Diffusion of O-site S via O vacancies in argutite (GeO2) (path: the lowest for long-range travel, charge 0) was studied in HSE06 hybrid DFT (remark: a rival form or path lies close; not checked against measurements), where its migration volume (positive if pressure raises the barrier) equals 13.9 Å^3, its strain derivative of the migration barrier for biaxial strain in the (001) plane (tensile positive) equals -289 meV/%, its lowest (signed) strain coefficient of the migration energy among orientations, under uniaxial tension along [100] equals -93 meV/% and its largest (most positive) strain coefficient of the migration energy among orientations, under uniaxial tension along [100] equals -66 meV/%.

Within PBEsol + harmonic transition-state theory on rescaled r2SCAN geometries and vibrations, O migration by the interstitial mechanism in TaSi2 (space group P6222) (in the fastest direction, within the (001) plane, under 1 bar each of H2O and H2, as if the solution stayed dilute and no compound formed) (remark: not checked against measurements; reaching this path from the most stable site may cost more) is found to have a base-10 logarithm of the permeability in atoms per meter per second at 100 °C of -18.5, a base-10 logarithm of the permeability in atoms per meter per second at 400 °C of -1.2 and a base-10 logarithm of the permeability in atoms per meter per second at 800 °C of 6.9.

the H interstitial near the SiO2/4H-SiC(11-20) interface (z = 2.2 Å into a-SiO2 (z = 0 at interface 1), nearest bonded atoms 1 O at q = +1 and 1 O at q = -1) was studied in r2SCAN meta-GGA (remark: one site in one model; includes a wider rearrangement of the stack; the defect moves or rebonds away from this site; the H stays a proton, with its electrons on the stack's own atoms; its depth differs with its charge; the same calculation in HSE06 missed its lab check), where its U_eff = E(q+1) + E(q−1) − 2E(q) at q = 0 equals -1.74 eV.

Within r2SCAN with semicore states, an O atom (bonded to 1 In and 2 Ga at 1.82 to 2.10 Å) in non-crystalline In–Ga–Zn oxide with [In]:[Ga]:[Zn] = 2:3:1 (defect-free, melt-quenched sample 7) (remark: such values missed their lab check; a learned potential made the glass) is found to have a ¹⁷O quadrupolar coupling constant C_Q of 5.17 MHz.

An O atom (bonded to 2 In and 2 Zn; 3.05 Å from the defect) at an O vacancy with one H 2.2 Å away (charge -1; as H on metal; the missing O was bonded to 3 In and 1 Ga; the metals nearest to the vacant site are Ga at 1.6 Å, In at 2.2 Å, In at 2.5 Å, In at 2.5 Å and Ga at 3.4 Å) in non-crystalline In–Ga–Zn oxide with [In]:[Ga]:[Zn] = 2:1:2 was studied in LAK on r2SCAN geometries (remark: such values missed their lab check; a learned potential made the glass; it may ionize in a larger cell; metals trap two of the electrons, and in HSE06 such forms are almost never as stable as charge +1), where its ¹⁷O quadrupolar coupling constant C_Q equals 1.25 MHz.

Within r2SCAN+rVV10, single O atom on free-standing 1L h-BN with a four-atom vacancy of one N plus its three first neighbours (saddle-point configuration for penetration) (remark: bonds of the sheet break open) is found to have a total spin magnetic moment of 0.00 Bohr magnetons.

Within HSE06//r2SCAN+rVV10, the removal of one surface atom as GaCl3(g) on NH2/NH3-terminated GaN(0001) (3:1, one ligand on every top Ga) after HCl adsorption at 3.8 nm⁻² (1.05 nm² supercell) (remark: not checked against measurements; a rebuilt layer, which a real surface needn't reach; an upper bound; the polar slab has an unscreened field) is found to have an E_removal (easiest site found, any ligands from the surface) of 2.98 eV.

1.3×10²¹ cm⁻³ O-doped SiC (polytype 4H, P63mc, Si-site dopant fraction 2.78%) (ordered neutral dopant array, h-type site with 4 carbon neighbours, undoped r2SCAN cell, mirror (m) site symmetry, no spin-orbit coupling) was studied in TASK on r2SCAN geometries (remark: not checked against measurements; another form is close in energy, and other methods may prefer it), where its shift on doping of the fourth-lowest level into which the valence band edge splits (minority spin) equals 0.232 eV and its spectral weight of the fourth-lowest level into which the valence band edge splits (minority spin) equals 34 %.

Within ωB97M-V//r2SCAN+rVV10, the etch reaction GaF3(s) + 2 CF3COOH(g) → GaF(CF3COO)2(g) + 2 HF(g) of bulk crystalline GaF3 (space group R-3c) (remark: only r2SCAN+rVV10 has a lab check's verdict) is found to have a net reaction energy per atom removed of 2.38 eV.

Within optB88-vdW//rev-vdW-DF2, the reaction MoO2(acac)2* → MoO2(CH3C(O)CC(CH3)O)(acac)* + H* on Mo(110) precovered with 1.1 acac per nm² (1.75 nm² cell, acac: acetylacetonate) (remark: the same calculation in rev-vdW-DF2 missed its lab check on clean surfaces' barriers; the barrier may be far too high, as the path may not begin at the reactant's lowest pose; the search may have missed a lower arrangement of the layer; the clean surface's value is doubtful) is found to have a ΔΔE_TS (covered − clean, each vs. gas phase) of -0.05 eV.

the NH3-mediated oxidation of the Ge-H linkage of cluster Ge(GeH3)3-H (Ge model) by H2O2 in H2O (3 additional explicit water molecules, 1 M preassociated etchant, single-step oxidation) was studied in r2SCAN-D4/SMD//B3LYP-D4 (remark: this method missed its lab check; the change with temperature is unreliable; ωB97M-V's barriers for Ge and SiGe are far above those from measured etch rates), where its log10 of the per-bond transition state theory rate in s⁻¹ at 80 °C with 1 M preformed etchant complex equals -1.5.

Within LAK, Pt2YSi2 (space group I4/mmm) (remark: not checked against measurements; the lattice has imaginary phonons at 295 K in one or more functionals) is found to have a (ρ₀λ)_a, constant mean free path of 12.7 ×10⁻¹⁶ Ω m², a resistivity–mean free path product for transport along c, constant-λ approximation of 9.13 ×10⁻¹⁶ Ω m² and a directionally averaged resistivity–mean free path product, constant-λ approximation of 11.2 ×10⁻¹⁶ Ω m².

The reaction Si-O + HCl → Si-Cl + H-O of one molecule with one Si-O bond in Si44O66 model of amorphous SiOₓ with x = 1.5 (one typical site, bond length 1.63 Å, attacked Si bound to 3 O and 1 Si, leaving O bound to 2 Si with a bond angle of 146°) was studied in rev-vdW-DF2 on r2SCAN+rVV10 geometries (remark: not checked against measurements; the glass is a bond-switching model), where its initial-state energy (molecule next to the bond) referenced to the free gas and the bare glass equals 0.27 eV.

Within rev-vdW-DF2, C(ads) on NbSi2(10-12) (Si termination, O precoverage 11.7 nm⁻²) (supercell area of 1.53 nm²) (remark: this method missed its lab check on clean surfaces; the surface itself rearranges; the layer has a lower arrangement that the search missed; may include a further rebuilding of the surface) is found to have an energy of formation from CH4(g) and H2(g) of 2.11 eV and a change in adsorption energy relative to the clean surface (positive = weaker binding) of 0.35 eV.

non-polar orthorhombic (Pbcn) HfO2 with Ga on 9.38% of the cation sites and V on 9.38% of the cation sites (stress-free, one quasi-random Hf26Ga3V3O64 cell) was studied in r2SCAN+rVV10 (remark: not checked against measurements), where its energy referenced to the polar Pca21 structure equals 2.1 meV per formula unit.

An O atom (neighbours Zn at 1.86 Å (which has 4 O), Ga at 2.01 Å (5 O), Zn at 2.02 Å (4 O), Zn at 2.36 Å (4 O); 2.51 Å from the defect) at interstitial H (charge -1; as H on metal; nearest metals Zn at 1.6 Å, Zn at 1.7 Å, Zn at 2.8 Å, Zn at 2.8 Å and Ga at 3.0 Å) in non-crystalline In–Ga–Zn oxide with [In]:[Ga]:[Zn] = 2:1:3 was studied in r2SCAN meta-GGA (remark: not checked against measurements; a learned potential made the glass; usually not the lowest form at this charge; without the cell's charged background, about 0.2 eV higher per unit of positive charge; with the core hole its sign may differ), where its O 1s BE shift (initial state only) vs. mean O BE of the defect-free film equals -0.18 eV and its defect-induced initial-state shift in the O 1s binding energy of the same atom equals -0.64 eV.